Ti2Rh2Sn in No. 127 by r2SCAN → optical reflectivity R at 450 nm 55 %, optical reflectivity R at 550 nm 57 %, optical reflectivity R at 633 nm 59 %, optical reflectivity R at 650 nm 59 %
Mn3Ni in No. 123 by r2SCAN → optical reflectivity R at 450 nm 43 %, optical reflectivity R at 550 nm 42 %, optical reflectivity R at 633 nm 41 %, optical reflectivity R at 650 nm 42 %
ScMnNi in No. 74 by r2SCAN → optical reflectivity R at 450 nm 50 %, optical reflectivity R at 550 nm 54 %, optical reflectivity R at 633 nm 59 %, optical reflectivity R at 650 nm 60 %
La2RuIn8 in No. 123 by r2SCAN → optical reflectivity R at 450 nm 60 %, optical reflectivity R at 550 nm 62 %, optical reflectivity R at 633 nm 64 %, optical reflectivity R at 650 nm 65 %
Sr2MgPt4Si3 in No. 115 by r2SCAN → optical reflectivity R at 450 nm 50 %, optical reflectivity R at 550 nm 51 %, optical reflectivity R at 633 nm 58 %, optical reflectivity R at 650 nm 59 %
Bi3Te2Se in No. 164 by r2SCAN+rVV10 → optical reflectivity R at 450 nm 68 %, optical reflectivity R at 550 nm 63 %, optical reflectivity R at 633 nm 57 %, optical reflectivity R at 650 nm 56 %
Sc2FeCu in No. 123 by r2SCAN → optical reflectivity R at 450 nm 41 %, optical reflectivity R at 550 nm 46 %, optical reflectivity R at 633 nm 48 %, optical reflectivity R at 650 nm 50 %
NiCu5Au6 in No. 71 by r2SCAN → optical reflectivity R at 450 nm 54 %, optical reflectivity R at 550 nm 65 %, optical reflectivity R at 633 nm 70 %, optical reflectivity R at 650 nm 72 %
PuRh2Au in No. 123 by r2SCAN → optical reflectivity R at 450 nm 56 %, optical reflectivity R at 550 nm 50 %, optical reflectivity R at 633 nm 47 %, optical reflectivity R at 650 nm 47 %
Hf4PdZn3 in No. 123 by r2SCAN → optical reflectivity R at 450 nm 51 %, optical reflectivity R at 550 nm 56 %, optical reflectivity R at 633 nm 58 %, optical reflectivity R at 650 nm 58 %
ScNiPtIn in No. 216 by r2SCAN → optical reflectivity R at 450 nm 41 %, optical reflectivity R at 550 nm 44 %, optical reflectivity R at 633 nm 52 %, optical reflectivity R at 650 nm 54 %
Au8Sn2Bi in No. 12 by r2SCAN → optical reflectivity R at 450 nm 67 %, optical reflectivity R at 550 nm 72 %, optical reflectivity R at 633 nm 75 %, optical reflectivity R at 650 nm 76 %
Mg5NbRh6 in Cmmm by r2SCAN → optical reflectivity R at 450 nm 54 %, optical reflectivity R at 550 nm 55 %, optical reflectivity R at 633 nm 55 %, optical reflectivity R at 650 nm 55 %
CaY2CBi in No. 123 by r2SCAN → optical reflectivity R at 450 nm 35 %, optical reflectivity R at 550 nm 31 %, optical reflectivity R at 633 nm 31 %, optical reflectivity R at 650 nm 32 %
Ca2IrCu in P4/mmm by r2SCAN → optical reflectivity R at 450 nm 58 %, optical reflectivity R at 550 nm 65 %, optical reflectivity R at 633 nm 72 %, optical reflectivity R at 650 nm 73 %
ScNb5Mo6 in No. 71 by r2SCAN → optical reflectivity R at 450 nm 54 %, optical reflectivity R at 550 nm 54 %, optical reflectivity R at 633 nm 57 %, optical reflectivity R at 650 nm 58 %
Ca2Ni5Zn12 in No. 166 by r2SCAN → optical reflectivity R at 450 nm 56 %, optical reflectivity R at 550 nm 58 %, optical reflectivity R at 633 nm 63 %, optical reflectivity R at 650 nm 63 %
LaPt4ZnAl2 in R-3m by r2SCAN → optical reflectivity R at 450 nm 51 %, optical reflectivity R at 550 nm 67 %, optical reflectivity R at 633 nm 69 %, optical reflectivity R at 650 nm 69 %
Ca2MgZn7 in No. 115 by r2SCAN → optical reflectivity R at 450 nm 58 %, optical reflectivity R at 550 nm 75 %, optical reflectivity R at 633 nm 82 %, optical reflectivity R at 650 nm 82 %
Ba2Ag3AuZn4 in No. 115 by r2SCAN → optical reflectivity R at 450 nm 67 %, optical reflectivity R at 550 nm 71 %, optical reflectivity R at 633 nm 65 %, optical reflectivity R at 650 nm 65 %
BaSrIr2Si2 in No. 99 by r2SCAN+rVV10 → optical reflectivity R at 450 nm 31 %, optical reflectivity R at 550 nm 41 %, optical reflectivity R at 633 nm 43 %, optical reflectivity R at 650 nm 46 %
Sc6MgRh5 in Immm by r2SCAN → optical reflectivity R at 450 nm 34 %, optical reflectivity R at 550 nm 41 %, optical reflectivity R at 633 nm 49 %, optical reflectivity R at 650 nm 51 %
Pt2PdIn in P4/mmm by r2SCAN → optical reflectivity R at 450 nm 61 %, optical reflectivity R at 550 nm 63 %, optical reflectivity R at 633 nm 65 %, optical reflectivity R at 650 nm 65 %
Sc3Zn4Ge4 in C2/m by r2SCAN → optical reflectivity R at 450 nm 55 %, optical reflectivity R at 550 nm 54 %, optical reflectivity R at 633 nm 52 %, optical reflectivity R at 650 nm 53 %